{"compound": "Bi2SnIn3Ca3", "space_group": "#189", "method": "r²SCAN+rVV10", "electrons per atom (filled shells, In 5s)": 1.5, "band centre from the Fermi level (filled shells, In 5s) [eV]": -5.08, "electrons per atom (filled shells, In 5p)": 2.1, "electrons per atom (filled shells, Sn 5s)": 1.4, "band centre from the Fermi level (filled shells, Sn 5s) [eV]": -7.72, "electrons per atom (filled shells, Sn 5p)": 2.9}
{"compound": "MnAu4Bi", "space_group": "P4/mmm", "method": "r2SCAN", "electrons per atom (filled shells, Mn 3d)": 5.4, "band centre from the Fermi level (filled shells, Mn 3d) [eV]": -3.49, "electrons per atom (filled shells, Au 5d)": 9.7, "band centre from the Fermi level (filled shells, Au 5d) [eV]": -4.62, "electrons per atom (filled shells, Bi 6s)": 2.0, "band centre from the Fermi level (filled shells, Bi 6s) [eV]": -11.06}
{"compound": "GaBeTlBr4", "space_group": "#11", "method": "r²SCAN+rVV10", "electrons per atom (filled shells, Br 4p)": 5.3, "band centre from the valence band top (filled shells, Br 4p) [eV]": -2.24}
{"compound": "Ni8Bi8SI", "space_group": "P4", "method": "r2SCAN", "electrons per atom (filled shells, I 5p)": 5.5, "band centre from the Fermi level (filled shells, I 5p) [eV]": -1.53}
{"compound": "La2Ni8Sb", "space_group": "Amm2", "method": "r2SCAN", "electrons per atom (filled shells, La 5d)": 2.4, "band centre from the Fermi level (filled shells, La 5d) [eV]": -2.69, "electrons per atom (filled shells, La 4f)": 0.2, "band centre from the Fermi level (filled shells, La 4f) [eV]": -1.72, "electrons per atom (filled shells, Ni 3d)": 8.9, "band centre from the Fermi level (filled shells, Ni 3d) [eV]": -1.77}
{"compound": "U2CsO4F5", "space_group": "#63", "method": "r2SCAN", "electrons per atom (filled shells, O 2p)": 4.3, "band centre from the valence band top (filled shells, O 2p) [eV]": -1.84, "electrons per atom (filled shells, F 2p)": 5.5, "band centre from the valence band top (filled shells, F 2p) [eV]": -2.80}
{"compound": "Mn2Ca2O2SeS", "space_group": "#8", "method": "r2SCAN", "electrons per atom (filled shells, Mn 3d)": 5.3, "band centre from the valence band top (filled shells, Mn 3d) [eV]": -2.12, "electrons per atom (filled shells, O 2p)": 5.3, "band centre from the valence band top (filled shells, O 2p) [eV]": -3.68, "electrons per atom (filled shells, Se 4p)": 5.3, "band centre from the valence band top (filled shells, Se 4p) [eV]": -2.48}
{"compound": "ordered SrCu2Sn1.5Ge0.5", "space_group": "#115", "method": "r2SCAN", "electrons per atom (filled shells, Ge 4s)": 1.7, "band centre from the Fermi level (filled shells, Ge 4s) [eV]": -8.16, "electrons per atom (filled shells, Ge 4p)": 3.2, "band centre from the Fermi level (filled shells, Ge 4p) [eV]": -2.85}